Task: estimate the PBE0-D3(BJ)//ωB97X-D3(BJ) result for the gas-phase dissociative ionization e⁻ + MoCl4(thf)2 → MoCl4(thf)⁺ + THF + 2 e⁻ (thf: tetrahydrofuran) (remark: not checked against measurements).
Answer: 0 K thermochemical threshold energy 8.66 eV

Q: What does B2GP-PLYP-D3(BJ)//ωB97X-D3(BJ) give for the gas-phase dissociative ionization e⁻ + YCl2(OtBu) → YCl2⁺ + OtBu + 2 e⁻ (remark: not checked against measurements)?
A: The 0 K thermochemical threshold energy is 11.83 eV.